PBEsol predicts that a Ga-on-Al substitution (next to 6 Ag and 4 Al) in Ag$_7$Al$_5$Y [No. 5] (substitution level 1/10) has an energy of substitution of 0.06 eV.

r2SCAN predicts that a Ge-on-Al substitution in Al$_2$ScSi [No. 123] (substitution level 1/16) has an energy of substitution of 0.19 eV.